DFT results

| crystal | symmetry | system | theory | result |
|---|---|---|---|---|
| Al2CsI6F | Pa-3 | - | r2SCAN | enthalpy of formation -1.4 eV atom⁻¹ |
| Ni2O3 (nickelic oxide) | R-3c | - | r2SCAN | shear elastic modulus 86 GPa; elastic modulus 229 GPa |
| CuAu-ordered AlInAs2 | - | temperature: 300 | Boltzmann equation in r²SCAN+rVV10 | isotropically averaged lattice contribution to the thermal conductivity at room temperature (vdW-corrected r2SCAN) 24.7 W/(m K); r2SCAN BTE phonon thermal conductivity κph in the direction of poorest heat conduction at room temperature 20.08 W/(m K); max/min LTC anisotropy at room temperature (DFT-r2SCAN + BTE) 1.34; mean relative phonon linewidth at room temperature (BTE, r2SCAN) 0.47 %; relative coherence contribution to the lattice thermal conductivity at room temperature (BTE, r2SCAN) 0.16 % |
| ZnSb2 | Pna21 | carriers: electrons | PBEsol, with the gap widened to HSE06's | high-frequency dielectric constant with the band gap corrected to the HSE06 value 12.9; static dielectric constant ε0 with a scissor correction to the HSE06 gap 13.7 |
| NaBi2Sb3O11 | Pn-3 | - | HSE06 | computed direct band gap 4.30 eV; computed Eg (with SOC) 4.14 eV |
| Nb3Ag4Sr2O10 | P-42m | - | r²SCAN+rVV10 | net spin moment 0.0 μB per atom |
| NiKF5 | P21/c | - | r2SCAN | computed electronic band gap 1.5 eV |
| Al3Sr | R-3m | - | r2SCAN | atomic volume 22 Å^3/atom |